DFT results

Within transition-state theory on ωB97M-V//r²SCAN+rVV10, the reaction O-H* + Ru(EtCp)(dmpd) → O-Ru(dmpd)* + EtCpH (Ru(EtCp)(dmpd) = (2,4-dimethylpentadienyl)(ethylcyclopentadienyl)ruthenium) on non-crystalline HfO2 with 6.7 surface OH groups per square nanometer (1.19 nm² surface unit cell, gas-phase pressure of 10 Pa) (remark: r2SCAN+rVV10 missed its lab check on sticking probabilities; crowded by its periodic images; one patch of a glass that a learned potential made; with estimated vibrations) is found to have a log₁₀ of the net reaction rate per surface site (s⁻¹) at 150 °C, side reactions ignored of -17.6, a log₁₀ of the net reaction rate per surface site (s⁻¹) at 250 °C, side reactions ignored of -12.3, a log₁₀ of the net reaction rate per surface site (s⁻¹) at 350 °C, side reactions ignored of -10.5 and a log₁₀ of the net reaction rate per surface site (s⁻¹) at 450 °C, side reactions ignored of -9.3.
MoF6 on clean C54-TiSi2(001) (adsorbed as the whole molecule, 0.64 per square nanometre) was studied in rev-vdW-DF2 (remark: not checked against measurements; the slab relaxes otherwise than in r2SCAN+rVV10; partly dissociated, with a bond stretched by over 18%; the thin slab distorts; the surface is metastable, as it has a lower form; at best metastable, as a reacted form is lower in r2SCAN+rVV10; a bond of the surface opens), where its E_slab+ads − E_slab − E_ads,free equals -3.23 eV.
Within HISS, a Mn(Ga)-V(Ga) pair in hexagonal GaN (spin magnetic moments of 1 and 2 μB in charge states +2 and +1, respectively) (remark: the spin is unsure; may be a broken-symmetry spin state) is found to have a mass-weighted displacement ΔQ between charge states +2 and +1 of 1.97 amu^½ Å and a max. atomic displacement, +2/+1 of 0.16 Å.
Acetone adsorbed on non-crystalline SiO2 with 4.1 surface OH groups per square nanometer (lateral cell area: 1.45 nm²) was studied in r²SCAN+rVV10 (remark: one patch of a glass that a learned potential made; the slab has a lower form), where its closest O···H contact, O of the molecule to H of the surface equals 1.71 Å and its net Bader charge on the adsorbed molecule equals 0.07 e.
gaseous GaCl3(PMe3) (name: trichloro(trimethylphosphine)gallium) was studied in ωB97M-V without VV10//ωB97X-D3(BJ) (remark: not checked against measurements), where its α_iso (static, electronic) equals 19.8 Å^3.
Within harmonic transition-state theory on RPBE//rev-vdW-DF2, the reaction Ti(N(CH3)2)Cl* → Ti(N(CH3)2)* + Cl* on Al-terminated Al3Ti(110) (remark: the program warned about an electronic state) is found to have a log10(k_1/s⁻¹), forward step, T = 200 °C of 3.3, a log10(k_1/s⁻¹), forward step, T = 300 °C of 5.0, a log10(k_1/s⁻¹), forward step, T = 400 °C of 6.2 and a base-10 logarithm of the per-site reverse rate constant in s⁻¹ at 300 °C and unit coverages of 13.1.
C on As's site in CuAu-ordered GaAlAs2 (space group P-4m2) (an ordered alloy) was studied in HSE06 + a hydrogenic model with r²SCAN's band mass (remark: not checked against measurements), where its trap level E_t − E_v (0/−) equals 0.04 eV and its trap depth E_c − E_t (0/−) equals 1.81 eV.
Within HSE06 on r²SCAN+rVV10 geometries, cation-deficient wurtzite Ga0.75Sc0.25N with 2.08% of cation sites vacant to compensate O on 6.25% of anion sites (zero stress, single Ga35Sc12N45O3 SQS, homogeneous polarization switching via the nonpolar h-BN-like phase) is found to have a calculated VBM–CBM gap (at the transition state) of 2.9 eV.
the gas-phase dissociative electron attachment e⁻ + Mo(NtBu)2Br → Mo(NtBu)2 + Br⁻ was studied in ωB97M-V//ωB97X-D3(BJ) (remark: not checked against measurements; a ground state's spin is unsure), where its thermochemical onset at 0 K equals 0.85 eV.
An O atom (neighbours Ga at 1.90 Å (which has 4 O), Ga at 1.99 Å (4 O), Ga at 2.08 Å (6 O), Ga at 2.09 Å (5 O); 2.26 Å from the defect) at an O vacancy (charge +1; the missing O was bonded to 3 Ga; nearest metals Ga at 1.7 Å, Ga at 1.9 Å, Ga at 2.0 Å, Ga at 3.1 Å and Ga at 3.4 Å) in amorphous Ga2O3 (a-Ga2O3) was studied in HSE06 on r²SCAN geometries (remark: a learned potential made the glass; this form is never the stable one in HSE06), where its s-orbital spin population in the atom's PAW sphere equals 0.017 electrons and its atomic p spin population (PAW sphere) equals 0.090 electrons.
A surface O atom (bonded to Ga, and to In of the adsorbate; accepting an H bond from O; 0.5 Å below the adsorbate-free surface's top heavy atom) beside the adsorbed product of the step O-In(NMe2)2* + H2O → O-In(NMe2)(OH)* + HNMe2 (earlier: In(NMe2)3 monomer binds at O-H and loses NMe2 as HNMe2) on non-crystalline InGaZnO4 carrying 6.9 OH per nm² of surface (areal coverage of 0.86 per square nanometer) was studied in r²SCAN on r²SCAN+rVV10 geometries (remark: one small patch, and a learned potential made the glass; the surface is metastable, as it has a lower form; the product may have lower forms), where its O Bader charge (ground state) equals -1.22 e and its Bader charge on O in the core-hole state, including the charge of the hole equals -0.74 e.
wurtzite GaN containing 4.17 at.% boron relative to total cations (single-domain (0001) epitaxial film, -1% biaxial strain, alloy modeled by one Ga46B2N48 SQS) was studied in PBEsol (remark: not checked against measurements), where its piezoelectric tensor component e33 equals 0.60 C m⁻², its piezoelectric tensor component e31 equals -0.51 C m⁻², its piezoelectric tensor component e15 equals -0.33 C m⁻² and its piezoelectric modulus e31,f of a laterally clamped film equals -0.66 C m⁻².
Within r²SCAN+rVV10, a 5-layer stack of MoS2 in AbA CaC BcB AbA BaB stacking (atomic planes listed from the bottom, A/B/C for anions and a/b/c for cations) (remark: not checked against measurements) is found to have a V_2 − V_1 (mean electrostatic potential at each layer's atoms, layers numbered from the bottom) of 62.6 mV, a charge transfer (CT) in electrons from lower layer 1 to upper layer 2 of -1.79 ×10¹² cm⁻², a V_3 − V_2 (mean electrostatic potential at each layer's atoms, layers numbered from the bottom) of 56.5 mV, a charge transfer (CT) in electrons from lower layer 2 to upper layer 3 of -1.77 ×10¹² cm⁻², a V_4 − V_3 (mean electrostatic potential at each layer's atoms, layers numbered from the bottom) of 54.9 mV and a charge transfer (CT) in electrons from lower layer 3 to upper layer 4 of -1.76 ×10¹² cm⁻².
Within r²SCAN+rVV10 with HSE06 band edges, Li(B) in hexagonal BN (remark: such peaks were too low in GaN) is found to have a photoluminescence peak energy for radiative recombination of a conduction-band electron with the defect in charge state 0 of 2.40 eV.
Within r²SCAN+rVV10, the reaction Hf(NEtMe)4 → C12H31HfN4* + H* (by C-H scission; Hf(NEtMe)4 = tetrakis(ethylmethylamido)hafnium) at a full inhibitor layer of butanal (bound by butanal → C4H7O* + ½ H2; 3.8 per nm²), less one molecule per cell, on clean (0001) surface of ruthenium (lateral cell area: 1.57 nm²) (remark: not checked against measurements; the inhibitors move aside, over an unknown barrier) is found to have a ΔE‡ relative to the separated reactants of -0.27 eV, a barrier height measured from the adsorbed state of 0.94 eV, a TS energy on the inhibited surface relative to that on the uninhibited surface, each at its best site of 3.19 eV and an energy of the adsorbed products relative to the separated reactants of -1.13 eV.
La(C) in 3C-SiC (q = +3, La relaxed off-site, no electron–phonon scattering, defect density 1e20 cm⁻³) was studied in PBEsol (partly with r²SCAN force constants) + T-matrix and Boltzmann transport (remark: the same calculation in r2SCAN missed its lab check on dopants that give free carriers; may not be converged in the phonon mesh; from a small supercell, whose images affect the defect strongly), where its κ_lat at room temperature with the defects modeled as pure mass disorder equals 170 W/(m·K).
the Cr–Se pair (neutral atoms, isolated) (lowest unrestricted SCF solution located) was studied in scalar-relativistic PBE0 (remark: unlike r2SCAN's), where its net number of unpaired spins at a separation of 0.7 Å equals 0.00 and its net number of unpaired spins at a separation of 1.5 Å equals 2.
Within optB88-vdW//rev-vdW-DF2, CH3C(ads) → CH3(ads) + C(ads) on Rh(111) (remark: not checked against measurements) is found to have a reaction energy for separately adsorbed reactants and products of 1.00 eV.
CHF3 on clean monoclinic ZrO2(-111) (adsorbed as the whole molecule, 0.75 per square nanometre) was studied in r²SCAN+rVV10 (remark: not checked against measurements), where its E_slab+ads − E_slab − E_ads,free equals -0.73 eV.
the gas-phase dissociative ionization e⁻ + SiMeCl3 → SiMeCl2 + Cl⁺ + 2 e⁻ was studied in B2GP-PLYP-D3(BJ)//ωB97X-D3(BJ) (remark: not checked against measurements), where its thermochemical onset at 0 K equals 17.62 eV.
A Zn atom (bonded to 4 O; 2.74 Å from the defect) at interstitial H (charge -1; as a hydroxyl; nearest metals In at 2.6 Å, In at 2.6 Å, Zn at 2.7 Å, In at 2.7 Å and Zn at 2.7 Å) in amorphous In-Zn oxide (In:Zn = 1:1) was studied in HSE06 on r²SCAN geometries (remark: such values missed their lab check; a learned potential made the glass; the structure isn't a minimum in HSE06; it may ionize in a larger cell; metals trap two of the electrons, and in HSE06 such forms are almost never as stable as charge +1; includes a lasting rearrangement of the glass), where its ⁶⁷Zn C_Q equals 19.2 MHz.
Within LAK on r²SCAN geometries, an O atom (bonded to 1 In and 2 Ga; 3.26 Å from the defect) at interstitial H (charge +1; as a hydroxyl; nearest metals Ga at 2.5 Å, Ga at 2.6 Å, In at 2.7 Å, Ga at 2.7 Å and In at 2.9 Å) in amorphous indium gallium oxide with an atomic In:Ga ratio of 1:2 (remark: such values missed their lab check; a learned potential made the glass; includes a lasting rearrangement of the glass) is found to have an electric quadrupole coupling constant C_Q of the O-17 nucleus of 2.89 MHz.
Within harmonic transition-state theory on r²SCAN+rVV10//rev-vdW-DF2, the reaction HCOOH* + Cl* → HCOO* + HCl* on the Mo(110) surface (remark: the same calculation in rev-vdW-DF2 missed its lab check on barriers) is found to have a log10(k_f/s⁻¹) at 200 °C, per site at unit coverages of -1.4, a log10(k_f/s⁻¹) at 300 °C, per site at unit coverages of 1.2, a log10(k_f/s⁻¹) at 400 °C, per site at unit coverages of 3.0 and a base-10 logarithm of the per-site reverse rate constant in s⁻¹ at 300 °C and unit coverages of 11.3.
A C atom (bonded to 2 H, C and Al; one of 2 alike) of intact adsorbed AlEt3 on TiN(100) (clean surface) (areal coverage of 0.86 per square nanometer) was studied in r²SCAN on r²SCAN+rVV10 geometries, where its C Bader charge (ground state) equals -0.67 e and its full span of initial-state C 1s XPS shifts within the set of like atoms (highest − lowest) equals 0.11 eV.
gaseous SiH3(NEt2) (name: (diethylamino)silane) was studied in r²SCAN-D4//ωB97X-D3(BJ) (remark: not checked against measurements), where its IE_v equals 8.01 eV and its adiabatic ionization energy equals 7.59 eV.
a regular Al-O bond near the interface of orthorhombic Hf0.5Zr0.5O2(100) on amorphous Al2O3 (1.1 Å into the amorphous Al2O3 from interface 1, total charge 0, reaction: Al-O + H2 → Al-H + H-O) was studied in HSE06 (remark: one path at one site in one model; not checked against measurements), where its initial-state energy relative to the isolated neutral site and gas-phase H2 equals 1.96 eV, its TS energy referenced to the separated reactants, neutral site and gas-phase H2 equals 2.55 eV and its final-state energy relative to the isolated neutral site and gas-phase H2 equals 2.11 eV.
Within PBEsol, the band of the umbrella of SiH3 bonded to Ge (one mode per cell) at the reacting site after the step SiH4(g) → SiH3* + H* (at two bonded surface atoms (bare Ge and bare Ge)) on otherwise H-covered Si(110) (1.3 nm² cell) (remark: the product may have lower forms) is found to have a ν̃_harm of 803 1/cm.
Within a collision-limit estimate on PBE0-D3(BJ) with Lindemann falloff, the gas-phase reaction C2H4 → CH2CH + H (remark: not checked against measurements) is found to have a log10 of the upper limit to the rate constant in s⁻¹ at 300 °C in 100 Pa of N2 of -25.5.
Within rev-vdW-DF2//r²SCAN+rVV10, the reaction O-H* + Hf(OiPr)4 → O-Hf(OiPr)3* + iPrOH (Hf(OiPr)4 = tetraisopropoxohafnium) on wurtzite CoO(0001) with 5.7 bridging OH per nm² (a model of native cobalt oxide) (lateral cell area: 1.40 nm²) (remark: not checked against measurements; this method nearly closes the oxide's gap) is found to have an energy of the adsorbed products relative to the separated reactants of -2.13 eV, an energy of the separated products relative to the separated reactants of -1.60 eV and a product desorption energy of 0.53 eV.
the gas-phase dissociative ionization e⁻ + InBr3(PMe3) → InBr2(PMe3) + Br⁺ + 2 e⁻ was studied in ωB97M-V//ωB97X-D3(BJ) (remark: not checked against measurements), where its thermochemical onset at 0 K equals 15.17 eV.
Within transition-state theory on HSE06-D3(BJ)//r²SCAN+rVV10, the reaction O-H* + TiCl4 → O-TiCl3* + HCl on non-crystalline TiO2 with 4.1 surface OH groups per square nanometer (1.46 nm² surface unit cell, gas-phase pressure of 10 Pa) (remark: r2SCAN+rVV10 missed its lab check on sticking probabilities; a higher saddle may lie on the way; one patch of a glass that a learned potential made; the adsorbed molecule has a nearly broken bond) is found to have an activation energy of the reaction from the adsorbed state, from the local Arrhenius slope at 250 °C of 0.37 eV and a log10 k_fwd (k_fwd in s⁻¹, adsorbed reactant) at 250 °C of 9.5.
Within ωB97X-D3(BJ), gaseous CoBr3 (name: cobalt tribromide) is found to have a zero-point energy of 0.074 eV.